With PBE0-D3(BJ)//ωB97X-D3(BJ), we obtain for the reactant complex of the gas-phase oxidative addition Rh(EtCp) + HBr → RhH(EtCp)Br (triplet) (remark: not checked against measurements) a ΔH_298 with respect to the isolated reactants of -64.6 kJ mol⁻¹.
With ωB97M-V//ωB97X-D3(BJ), we obtain for the reactant complex of the gas-phase reaction Ru(cyclo[CHCHCHCHN])(EtCp) + SiH(OSiH3)3 → RuH(cyclo[CHCHCHCHN]) + Si(OSiH3)3(cyclo[C(CH2CH3)CHCHCHCH]) (singlet; second reactant: a molecular model of a hydride; surface modeled: silica) (remark: not checked against measurements) a ΔH_298 with respect to the isolated reactants of -36.9 kJ mol⁻¹.
With r2SCAN-D4//ωB97X-D3(BJ), we obtain for the reactant complex (RC) for the ligand-exchange reaction InF<sub>3</sub> + BBr<sub>3</sub> → InBrF<sub>2</sub> + BBr<sub>2</sub>F in the gas phase (2S+1 = 1) (remark: not checked against measurements) a ΔH_298 with respect to the isolated reactants of -49.0 kJ mol⁻¹.
Calculations on the pre-reaction complex of the gas-phase oxidative addition RhH(CO)<sub>3</sub> + CH<sub>3</sub>CH<sub>2</sub>I → RhH(C<sub>2</sub>H<sub>5</sub>)I(CO)<sub>3</sub> (2S+1 = 1) with r2SCAN-D4//ωB97X-D3(BJ) (remark: not checked against measurements) yield a ΔH_298 with respect to the isolated reactants of -41.8 kJ mol⁻¹.